Simulation summary

[r2SCAN+rVV10] CdKSbBr6 (space group P312, No. 149): calculated bandgap = 3.15 eV
[r2SCAN+rVV10] BeCs2GeSe4 (space group Fddd, No. 70): calculated bandgap = 2.26 eV
[r2SCAN+U] NiNa4TeO6 (space group P-1, No. 2): calculated bandgap = 2.82 eV
[r2SCAN+rVV10] Ba6N3Se (space group P21/m, No. 11): calculated bandgap = 0.00 eV
[DFT (r2SCAN)] RbSrPO4 (space group P21/m): calculated bandgap = 5.54 eV
[hybrid DFT (HSE06)] Ba2CaSnTe4 (space group P2/m): calculated bandgap = 2.04 eV
[DFT (r2SCAN)] Eu2Co2O2SeS (space group P3m1): calculated bandgap = 0.00 eV
[DFT (r2SCAN)] BiIn2Au8 (space group P-1, No. 2): calculated bandgap = 0.00 eV
[hybrid DFT (HSE06)] C13H12AgN3O3 (space group P-1): calculated bandgap = 3.21 eV
[hybrid DFT (HSE06)] Li3NpAs2 (space group P-3m1): calculated bandgap = 0.00 eV
[hybrid DFT (HSE06)] UCs2F8 (space group Imm2, No. 44): calculated bandgap = 4.63 eV
[hybrid DFT (HSE06)] CsVO2(NO3)2 (space group P212121): calculated bandgap = 3.16 eV
[DFT (r2SCAN)] Os2Sr3O9 (space group R-3m, No. 166): calculated bandgap = 0.00 eV
[DFT (r2SCAN)] Al2Fe6C (space group P4/mmm, No. 123): calculated bandgap = 0.00 eV
[GW (G₀W₀@r2SCAN)] anti-Ruddlesden-Popper Ca4Sb2O: calculated bandgap = 2.13 eV
[hybrid DFT (HSE06)] Ga3FrCl8 (space group C2/m, No. 12): calculated bandgap = 5.06 eV